orthorhombic Cs$_2$CuSTe$_3$V (Pca2$_1$) was studied in r2SCAN, where its net spin moment equals 0.00 μ_B/atom.